First-principles data

[DFT-r2SCAN] amorphous InGaZnO4 of low density (4.75 g/cm³), O atom (bonded to 1 In, 1 Ga and 1 Zn at 1.85 to 2.19 Å), defect-free, quenched sample 4 (remark: such values missed their lab check; a learned potential made the glass): nuclear quadrupole coupling constant C_Q of ¹⁷O = 5.52 MHz, electric field gradient asymmetry parameter = 0.21